First-principles data

orthorhombic CaHg in Cmcm, orthorhombic, on the lattice of CaZn
functional: PBEsol
DOS within ~0.2 eV of EF: 0.756 states/eV per atom
average band velocity magnitude at EF: 4.447 10⁵ m/s

monoclinic HgYOSe in C2, monoclinic
functional: MACE-MPA-0 (machine-learned potential)
remark: doubtful
heat of formation: -1.97 eV atom⁻¹

hexagonal KLiSe in P-6m2, hexagonal
functional: PBEsol
mh* (harmonic average over directions): 0.938 m_0
shear modulus (VRH average): 16.07 GPa
Young's modulus (Voigt–Reuss–Hill average): 39.59 GPa
C11: 58.97 GPa
C12: 18.81 GPa

1T-titanium ditelluride in P-3m1, trigonal, +1.5% uniaxial strain along [1-100]
functional: rev-vdW-DF2
DOS within ~0.2 eV of EF: 0.506 states/eV per atom
average band velocity magnitude at EF: 3.984 10⁵ m/s
E_strain: 1.224 meV atom⁻¹
uniaxial stress σ (positive in tension): 1.018 GPa

cubic MgZrRu4 in F-43m, cubic, on the lattice of MgZrFe4
functional: r2SCAN
lowest optical phonon frequency at Γ (imaginary shown as negative): 100.4 cm-1

LaGaIn2O6 in R-3
functional: optPBE-vdW
C33: 180.6 GPa
C44: 40.81 GPa
polycrystalline Poisson's ratio ν (Hill average): 0.306
longitudinal sound speed in the polycrystalline material: 5.614 km s⁻¹
shear sound speed (polycrystalline): 2.969 km s⁻¹
Debye temperature (elastic): 402.3 K

trigonal Cd3HgSTe3 in P3m1, trigonal
functional: r2SCAN
remark: doubtful: the gap is so narrow that the bands may be inverted
mh* (harmonic average over directions): 0.116 m_0

cubic ScZrRuPt in F-43m, cubic, -1% biaxial strain in the (001) plane
functional: SOGGA
DOS within ~0.2 eV of EF: 0.698 states/eV per atom
average band velocity magnitude at EF: 4.452 10⁵ m/s
E_strain: -1.431 meV atom⁻¹
mean in-plane stress σ∥ (positive = tensile): 0.882 GPa

cubic CdSnF6 in Fm-3m, cubic, on the lattice of CaSnF6
functional: PBEsol
lowest optical phonon frequency at Γ (imaginary shown as negative): -28.76 cm-1
average high-frequency dielectric constant: 2.111
polarization-averaged long-wavelength refractive index: 1.453
birefringence n∥ − n⊥ relative to the optic axis: 0.000

orthorhombic Na2MgBrClI2 in Immm, orthorhombic
functional: TASK
computed E_gap: 5.75 eV

orthorhombic V5Al in Cmmm, orthorhombic
functional: PBEsol
bulk modulus K: 178 GPa

tetragonal CuZn2Ga in P4/mmm, tetragonal
functional: HSE06
average volume per atom: 14.8 Å3/atom

GdCuO2 in P63/mmc, -1% biaxial strain in the (0001) plane
functional: HSE06
largest atomic spin magnetic moment: 6.933 Bohr magnetons
E_strain: 1.995 meV atom⁻¹
mean in-plane stress σ∥ (positive = tensile): -2.008 GPa

CuPSe in Pmn21
functional: PBEsol
longitudinal sound speed in the polycrystalline material: 4.650 km s⁻¹
shear sound speed (polycrystalline): 2.051 km s⁻¹
Debye temperature (elastic): 268.1 K

MgZn4Se3Te2 in R3m, -1% biaxial strain in the (0001) plane
functional: HSE06
strain perpendicular to the (0001) plane: 0.614 %

WC-type tantalum monocarbide, +2.25% shear strain between [11-20] and [1-100]
functional: WC
computed E_gap: 0.00 eV